Calculations on NiY3Sb3 (P3m1) with DFT-r2SCAN yield a bulk modulus K of 74 GPa.
Calculations on TiTaW3Cd (P4/nmm) with DFT-PBEsol yield a bulk modulus K of 178 GPa.
Calculations on the CdAcSbSe (102) surface (Pmmn) with r²SCAN+rVV10 yield a surface energy per unit area of 0.65 J/m2.
With DFT-r2SCAN, we obtain for sodium metagermanate (Cmc21) a bulk modulus K of 61 GPa.
Calculations on Ta8Si3B12 (P-62m) with DFT-r2SCAN yield a density ρ of 10.81 g/cm³, a formation energy ΔEcp relative to the most competing phases of 111 meV atom⁻¹, a cohesive energy (E_coh) of 7.20 eV atom⁻¹ and a Fermi-level density of states of 0.38 per eV per atom.
Calculations on the Sc2ON2H2 (0001) surface (P-3m1) with HSE06, as a correction to r²SCAN+rVV10 yield a HSE06 ionization potential of the most stable surface of 5.51 eV and a depth of the HSE06 conduction band minimum below the vacuum level of 1.39 eV.
Calculations on dilute-limit Cu incorporation in Ti5ScN4 (P-1) with DFT-PBEsol yield a dilute heat of solution of Cu of 3.13 eV, an enthalpy of dissolution per Cu atom at saturation of 3.27 eV, a change in crystal volume on incorporating a single copper impurity of -0.3 Å^3 and an enthalpy of solution at saturation relative to that from the pure element of 0.14 eV.
With DFT-r2SCAN, we obtain for V4WMo3O22 (P1) a volume per atom of 14.3 A^3/atom.